Simulation summary

Crystal  Space group  System  Method  Remark  Result
Si-rich a-SiN:H with 13 at.% H (Si₅₂N₅₆H₁₆ model)  -  reaction Si-H + HF → Si-F + H2 of one molecule with one Si-H bond, at one 1.47 Å Si–H bond selected for a low transition-state energy, attacked Si coordinated by 1 H and 3 N, leaving H by 1 Si  transition-state theory on r²SCAN+rVV10  not checked against measurements; the glass is a bond-switching model; the highest of 2 saddles; the H passes by way of another atom; no tunnelling or back reaction  log10 of the prefactor in s⁻¹ (including the zero-point term, 25 °C) 13.0; log10 of the rate constant in s⁻¹ (once the molecule is beside the bond, 400 °C) 12.3; log10 of the rate per bond in s⁻¹ (in equilibrium with the gas at 1 bar, 400 °C) -2.2; log10 of the prefactor in s⁻¹ (including the zero-point term, 400 °C) 12.8; log10 of the rate constant in s⁻¹ (once the molecule is beside the bond, 900 °C) 12.5; log10 of the rate per bond in s⁻¹ (in equilibrium with the gas at 1 bar, 900 °C) 0.9
HfF₄(100) carrying one additional HfF₄ formula unit  -  reaction HfBr2* + F* + HBr(g) → HfBr3* + HF(g) at the added Hf atom (originally bonded to 6 F), 1.52 nm² slab cell  ωB97M-V//r²SCAN+rVV10  not checked against measurements  reaction energy of the ligand's uptake 0.28 eV
CuAl  C2/m  stoichiometric compound, cell setting with β = 125°  PBEsol + transition-state theory with r²SCAN vibrations  the same calculation in r2SCAN missed its lab check on diffusion in compounds; leaves out a mechanism that could be faster; a lower path may exist  Arrhenius activation energy at 300 °C of the net-transport (not tracer) diffusivity of whole formula units (along c) 1.99 eV; log10 of the net-transport (not tracer) diffusivity of whole formula units in cm²/s at 100 °C (along c) -26.7; log10 of the net-transport (not tracer) diffusivity of whole formula units in cm²/s at 300 °C (along c) -17.4; log10 of the net-transport (not tracer) diffusivity of whole formula units in cm²/s at 400 °C (along c) -14.8
Cu2O  Pn-3m  Gd on Cu's site, in the growth that favours it most, with chemical potentials relative to the elements of -7.02 eV for Gd and 0 eV for Cu  r²SCAN with HSE06 band edges  not converged with the cell's size; the guest's 4f shell is frozen; not checked against measurements  formation energy with Fermi level at valence band top (charge +2) 1.84 eV; formation energy with Fermi level in mid gap 3.87 eV
ligand substitution reaction [Mo(H₂O)₆]³⁺ + NH₂OH → [Mo(NH₂OH)(H₂O)₅]³⁺ + H₂O in water  -  ligand, in any protonation state: hydroxylamine  r²SCAN-D4/SMD//B3LYP-D4 with no outer waters  the same calculation in ωB97M-V/SMD missed its lab check; the method's mean absolute error on like measurements is 8.8 log units  log10 of the binding constant at 25 °C 7.7
metallic rhodium  Fm3̄m  randomly distributed substitutional Al on Rh sites, N_defects/N_sites = 5.8/100  PBEsol  -  root-mean-square displacement of the atoms from their lattice sites 0.02 Å; largest principal strain against the perfect crystal at equal volume (in any cell, uncertain by up to 2 points) 0.1 %
the gas-phase reaction Te(tBu)2 + H2O → Te(tBu)(OH) + isobutane  -  -  transition-state theory on ωB97M-V//PBE0-D3(BJ)  not checked against measurements; the barrier from the reactants' complex may be much higher  log10 of the rate per molecule in s⁻¹ under 100 Pa of the co-reactant (200 °C) -23.5; log10 of the rate per molecule in s⁻¹ under 100 Pa of the co-reactant (300 °C) -18.9; log10 of the rate per molecule in s⁻¹ under 100 Pa of the co-reactant (400 °C) -15.6
amorphous ternary oxide containing indium and zinc in a mole ratio of 1 to 3  -  Zn atom (bonded to 3 O; to 4 O without the defect; 2.89 Å from the defect) at an O vacancy holding one H (charge -1; as H on metal; the missing O was bonded to 1 In and 3 Zn; nearest metals Zn at 1.5 Å, Zn at 1.7 Å, Zn at 1.8 Å, Zn at 2.6 Å and Zn at 2.9 Å)  HSE06 on r²SCAN geometries  such values missed their lab check; a learned potential made the glass; metals trap two of the electrons, and in HSE06 such forms are almost never as stable as charge +1  quadrupole coupling C_Q of ⁶⁷Zn 46.4 MHz
amorphous In-Ga-Zn oxide (In:Ga:Zn = 3:1:2)  -  O atom (bonded to 1 Ga and 3 Zn at 1.95 to 2.07 Å), defect-free, quenched sample 7  r²SCAN with semicore states  such values missed their lab check; a learned potential made the glass  quadrupole coupling C_Q of ¹⁷O -3.15 MHz
gaseous AsEt  -  name: ethylarsenic  B2GP-PLYP-D3(BJ)//ωB97X-D3(BJ)  not checked against measurements  vertical ionization energy 8.50 eV; vertical electron affinity 0.67 eV; adiabatic electron affinity 0.74 eV; anion vertical detachment energy 0.72 eV
one zinc atom incorporated on the tantalum sublattice of Al₃Ta at 1.3 Å below the aluminum-terminated (110) face  -  structural relaxation displaces zinc from the site  BEEF-vdW on rescaled rev-vdW-DF2 geometries  the same calculation in rev-vdW-DF2 missed its lab check on pure metals  substitution energy (Zn taken from solid Zn, Ta returned to solid Ta) 1.38 eV; segregation energy (from the like site 4.0 Å deep, negative if this site is favored) -0.50 eV
Sr-substituted rutile TiO₂ with interstitial hydrogen (16-f.u. supercell, 1 Sr_Ti, 2 H_i)  -  most stable ordering identified (P1), optimized at zero stress, undistorted rutile axes labeled so that a ≤ b  PBEsol  the same calculation in r2SCAN+rVV10 missed its lab check; the rutile cell can't hold a distortion that may lower it; undoped rutile TiO2 comes out much too soft  soft-mode frequency along a 67 cm-1; soft-mode frequency along b 99 cm-1; soft-mode frequency along c 74 cm-1; soft-mode share of the ionic permittivity along a 0.10; soft-mode share of the ionic permittivity along b 0.11; soft-mode share of the ionic permittivity along c 0.16